Computed values

* Y<sub>4</sub>RhPt<sub>3</sub>(011) slab (Pmm2, No. 25), outermost layer a half layer of Pt, subsurface Y, Y and Rh: r²SCAN work function φ 3.19 eV
* NiV<sub>2</sub>Se<sub>4</sub> (P-3m1, No. 164): r2SCAN+rVV10 monolayer total magnetic moment 2 μB per formula unit, monolayer thickness t (top to bottom atomic plane) 8.69 Å, layer strain upon isolation from the bulk 0.0 %, centre-to-centre layer separation in the crystal 11.70 Å, shortest interlayer contact distance d<sub>min</sub> 3.67 Å
* K<sub>2</sub>AgSb<sub>3</sub>O<sub>9</sub> (Pn-3, No. 201), chromium dopant on an antimony site: r2SCAN with HSE06 band edges unpaired electron number in the q = +1 state 0.00, unpaired electron number in the q = 0 state 1, unpaired electron number in the q = -1 state 2, unpaired electron number in the q = -2 state 3
* SrZnAsF (P4/nmm, No. 129), promethium dopant on a strontium site: r2SCAN with HSE06 band edges (remark: further charges may be stable; 4f levels left out) trap level E<sub>t</sub> − E<sub>v</sub> (+1/0) 1.49 eV, trap depth E<sub>c</sub> − E<sub>t</sub> (+1/0) 0.01 eV
* La<sub>2</sub>Fe<sub>2</sub>O<sub>7</sub> (Fd-3m, No. 227): r2SCAN+U local magnetic moment on Fe 3.66 μ_B
* Cu<sub>0.75</sub>Zn<sub>0.25</sub>WO<sub>4</sub> (P2/c, No. 13), random substitutional alloy: r²SCAN (remark: The cell didn't keep the structure that is given, since it was strained by 6%, so its values are those of a distorted form) cell volume per atom 11.1 Å3/atom
* Zr<sub>8</sub>N<sub>5</sub>(001) slab (P-4m2, No. 115), outermost layer Zr, subsurface ZrN: r²SCAN work function φ 3.19 eV
* HgAg2GeO4 (Fmm2), (111) face, a half layer of Hg termination above O: r²SCAN average surface formation energy 0.50 J/m2, average tensile surface stress (τ<sub>11</sub> + τ<sub>22</sub>)/2 -1.2 N/m
* La<sub>5</sub>Si<sub>3</sub>(112) slab (I4/mcm, No. 140), outermost layer a half layer of La, subsurface La: r²SCAN scalar surface stress ½ Tr f (positive if tensile) 1.2 N/m
* β-TeO<sub>3</sub>, niobium dopant on a tellurium site: r2SCAN with HSE06 band edges trap level E<sub>t</sub> − E<sub>v</sub> (+3/+2) 0.81 eV, trap depth E<sub>c</sub> − E<sub>t</sub> (+3/+2) 2.12 eV, trap level E<sub>t</sub> − E<sub>v</sub> (0/-1) 1.18 eV, trap depth E<sub>c</sub> − E<sub>t</sub> (0/-1) 1.75 eV
* Bi<sub>3</sub>In<sub>4</sub>S<sub>10</sub> (P-1, No. 2), oxygen dopant on a sulfur site, 2i, frac. coords. 0.38 0.38 0.48, growth conditions minimizing the defect's E<sub>form</sub>: r2SCAN with HSE06 band edges (remark: further charges may be stable) defect formation energy of the +2 charge state for E<sub>F</sub> at the valence band edge 1.01 eV, defect formation energy of the +1 charge state for E<sub>F</sub> at the valence band edge 0.56 eV, defect formation energy of the 0 charge state for E<sub>F</sub> at the valence band edge 0.68 eV, defect formation energy of the -2 charge state for E<sub>F</sub> at the valence band edge 3.50 eV
* YCr<sub>6</sub>Ge<sub>6</sub>(010) slab (Amm2, No. 38), outermost layer 2 Ge, subsurface 2 Cr and, on the other side, outermost layer YCr<sub>2</sub>Ge<sub>2</sub>, subsurface 2 Ge: r²SCAN average surface formation energy 1.25 J/m2, average tensile surface stress (τ<sub>11</sub> + τ<sub>22</sub>)/2 0.4 N/m
* Y2CoRu3 (R-3m), (01-12) surface, ending in CoRu over Y: r²SCAN work function φ 3.97 eV
* AgTaS3 (Cmcm): r²SCAN DOS(E<sub>F</sub>) (with SOC) 0.011 per eV per atom
* wurtzite GaN (P6<sub>3</sub>mc, No. 186), molybdenum dopant on a gallium site: DD-RSH-CAM (remark: further charges may be stable) trap level E<sub>t</sub> − E<sub>v</sub> (+3/+2) 1.24 eV, trap depth E<sub>c</sub> − E<sub>t</sub> (+3/+2) 2.39 eV, trap level E<sub>t</sub> − E<sub>v</sub> (+2/+1) 1.57 eV, trap depth E<sub>c</sub> − E<sub>t</sub> (+2/+1) 2.06 eV
* RuNb<sub>3</sub>S<sub>6</sub>(10-10) slab (P6<sub>3</sub>22, No. 182), outermost layer a half layer of Nb<sub>2</sub>S<sub>4</sub>, subsurface RuNb<sub>2</sub>S<sub>4</sub>: r²SCAN work function φ 4.51 eV